DD-PBE0 on HSE06 geometries predicts that the Ga-La pair (Ga_Al–La_Al) in sapphire (alumina) (charge -1, spin 1/2, about C1 symmetry, nucleus: Al with 6 O at 1.84 to 1.98 Å, 3.67 Å from the atom with the most spin) (remark: this charge is never the stable one; the isotropic part lacks core polarization) has an isotropic component of the aluminum-27 hyperfine interaction of 6.35 MHz and a b(²⁷Al) = (A_∥ − A_iso)/2 of 0.36 MHz.